Simulation summary

r2SCAN+rVV10 with HSE06 band edges gives Sb2Te2Se (0001)/GaF3 (01-12) a hole barrier from Sb2Te2Se into GaF3 of 7.66 eV and an electron barrier from GaF3 into Sb2Te2Se of 0.102 eV.
r2SCAN+rVV10 with HSE06 band edges gives AlTaO4 (010)/HgCdTe2 (001) [zincblende (100)] a hole barrier from AlTaO4 into HgCdTe2 of -1.99 eV and an electron barrier from HgCdTe2 into AlTaO4 of 2.56 eV.
r2SCAN+rVV10 with HSE06 band edges predicts that SiO2 (110) [I-42d]/Lu2Ti2O7 (100), lattice match 3 has a hole barrier from SiO2 into Lu2Ti2O7 of -1.53 eV and an electron barrier from Lu2Ti2O7 into SiO2 of 2.02 eV.
r2SCAN+rVV10 with HSE06 band edges gives GaP (110)/SrHCl (001) a hole barrier from GaP into SrHCl of 1.36 eV and an electron barrier from SrHCl into GaP of -1.47 eV.
r2SCAN+rVV10 with HSE06 band edges predicts that ScPtSb (110)/Ca4Sb2O (001), lattice match 2 has a hole barrier from ScPtSb into Ca4Sb2O of 1.03 eV and an electron barrier from Ca4Sb2O into ScPtSb of 0.439 eV.
r2SCAN+rVV10 with HSE06 band edges gives P-43n Ag3PO4(110) on Fm-3m HfO2(110) a hole barrier from Ag3PO4 into HfO2 of 0.321 eV and an electron barrier from HfO2 into Ag3PO4 of -3.34 eV.
r2SCAN+rVV10 with HSE06 band edges gives Gd3GaO6 (110)/RbTmS2 (0001) (remark: 4f levels left out) a hole barrier from Gd3GaO6 into RbTmS2 of -3.12 eV and an electron barrier from RbTmS2 into Gd3GaO6 of -0.977 eV.
r2SCAN+rVV10 with HSE06 band edges gives RbSmO2 (0001)/InP (100) (remark: 4f levels left out) a hole barrier from RbSmO2 into InP of 0.930 eV and an electron barrier from InP into RbSmO2 of 4.43 eV.
r2SCAN+rVV10 with HSE06 band edges predicts that P4/nmm BiOI(001) on F-43m ZnS(110) has a hole barrier from BiOI into ZnS of -0.0715 eV and an electron barrier from ZnS into BiOI of -1.46 eV.
r2SCAN+rVV10 with HSE06 band edges gives InGaN2 (100) [wurtzite (11-20)]/NaHoS2 (10-14) (remark: 4f levels left out) a hole barrier from InGaN2 into NaHoS2 of 0.615 eV and an electron barrier from NaHoS2 into InGaN2 of -0.901 eV.
r2SCAN+rVV10 with HSE06 band edges predicts that ZnAl2Se4 (100)/SiO2 (001) [P41212] has a hole barrier from ZnAl2Se4 into SiO2 of 3.39 eV and an electron barrier from SiO2 into ZnAl2Se4 of -0.938 eV.
r2SCAN+rVV10 with HSE06 band edges gives CsBr (110)/GaAs (100) a hole barrier from CsBr into GaAs of -2.45 eV and an electron barrier from GaAs into CsBr of 1.81 eV.